Computed values

Formula	Case	Method	Shortest Fe-Fe distance within the cluster [Å]	Shortest distance to a surface O atom [Å]	Net Bader charge on the cluster [e]	Net Hirshfeld spin moment on the cluster [μB]	Adhesion energy against the free cluster frozen in this shape (positive if bound) [eV]
Fe_6 cluster on α-cristobalite SiO2(101) functionalized with F at 4.9 per nm²	most stable isomer not lying flat on the surface	r2SCAN+rVV10	2.33	2.03	1.00	19.8	1.19